Calculated properties

At the TASK on r²SCAN geometries level, MgZnO2 (Pmc21) with 6.25% of the Zn sites occupied by Nb (1.3×10²¹ cm⁻³) (ordered alloy, neutral dopants in a periodic supercell, undoped r2SCAN lattice parameters, without SOC) (remark: the same calculation in HSE06 missed its lab check) shows a theoretical change in E_g on adding as many electrons to the undoped host in jellium of -0.095 eV, an optical bandgap increase of the undoped host with as many excess electrons in a homogeneous neutralizing background of 0.948 eV, an optical effective mass of the undoped host with the same number of electrons added in a jellium background of 0.512 m₀ and a Drude plasma frequency of the pristine host with the same electron concentration and a uniform compensating background of 1.89 eV.

According to LAK on r²SCAN geometries, AlP (F-43m) with 6.25% of the Al atoms replaced by Zn (1.5×10²¹ cm⁻³) (non-SOC calculation, ordered array of neutral impurities, host at its undoped r2SCAN lattice constants) (remark: the same calculation in HSE06 missed its lab check) has a theoretical carrier-induced bandgap shift at matched hole density (undoped host, uniform neutralising background) of 0.050 eV, an optical mass m_opt with the acceptors replaced by host atoms and jellium at the same hole count of 0.698 m₀ and an unscreened plasma energy of the undoped host at the same hole concentration with a jellium background of 1.73 eV.

According to LAK on r²SCAN geometries, InN in the P63mc structure containing 4.5×10²⁰ germanium impurities per cubic centimeter on 1.39% of the indium lattice positions (non-SOC calculation, ordered array of neutral impurities, host at its undoped r2SCAN lattice constants) (remark: the same calculation in HSE06 missed its lab check) has a theoretical change in E_g on adding as many electrons to the undoped host in jellium of -0.009 eV, an optical bandgap increase of the undoped host with as many excess electrons in a homogeneous neutralizing background of 1.274 eV, an optical effective mass of the undoped host with the same number of electrons added in a jellium background of 0.325 m₀ and a Drude plasma frequency of the pristine host with the same electron concentration and a uniform compensating background of 1.37 eV.

At the HSE06 on r²SCAN geometries level, InN in the P63mc structure containing 8.9×10²⁰ germanium impurities per cubic centimeter on 2.78% of the indium lattice positions (non-SOC calculation, ordered array of neutral impurities, host at its undoped r2SCAN lattice constants) (remark: this method missed its lab check) shows a theoretical change in E_g on adding as many electrons to the undoped host in jellium of -0.088 eV, an optical bandgap increase of the undoped host with as many excess electrons in a homogeneous neutralizing background of 1.678 eV, an optical effective mass of the undoped host with the same number of electrons added in a jellium background of 0.381 m₀ and a Drude plasma frequency of the pristine host with the same electron concentration and a uniform compensating background of 1.80 eV.

At the TASK on r²SCAN geometries level, InAlP2 (P-4m2) with Be on 3.12% of the Al sites (3.4×10²⁰ cm⁻³) (ordered alloy, periodic array of neutral dopants, at the undoped r2SCAN lattice, no spin-orbit coupling) (remark: the same calculation in HSE06 missed its lab check; the band edge that is followed isn't the host's outermost in this method) shows a theoretical carrier-induced bandgap shift at matched hole density (undoped host, uniform neutralising background) of 0.016 eV.

According to TASK on r²SCAN+rVV10 geometries, Re-substituted 2H-MoS2 (P63/mmc, 4.17% of Mo replaced, N_Re = 7.7×10²⁰ cm⁻³) (layered crystal in bulk form, neutral dopant superlattice, r2SCAN+rVV10 cell parameters of the undoped host, SOC excluded) (remark: the same calculation in HSE06 missed its lab check; the band edge that is followed isn't the host's outermost in this method) has a theoretical change in E_g on adding as many electrons to the undoped host in jellium of -0.008 eV.